Simulation summary

Task: estimate the rev-vdW-DF2 result for In_2 supported on CH3-passivated Si(111), every top-layer Si atom capped by a single CH3 (lowest form found, unreacted with the surface) (remark: the same calculation in r2SCAN+rVV10 missed its lab check).
Answer: cluster binding energy per atom vs. separated adatoms on the surface (positive = bound) 0.61 eV, detachment energy of one atom to an isolated adatom 1.23 eV and E_bind per atom, free-atom reference (positive = stable) 0.86 eV